First-principles data

According to r2SCAN+rVV10, MnHf3Se7 (C2/m) has a volume per atom of 24.2 Å³/atom.